Calculated properties

According to r²SCAN on r²SCAN+rVV10 geometries, a Cl atom (bonded to Si; one of 2 alike) of intact adsorbed SiCl2 on amorphous HfO2 surface at a coverage of 6.7 OH per nm² (coverage 0.84 per nm²) (remark: one small patch, and a learned potential made the glass; a bond of the surface opens) has a Bader charge of Cl (ground state) of -0.78 e, a Bader charge of Cl (with the core hole, counting its charge) of -0.01 e, an adsorbate's gain of Bader electrons with the core hole (which overstates the charge transfer) of 0.18 and a range of the initial-state Cl 2p3/2 shifts over the like atoms (highest less lowest) of 0.19 eV.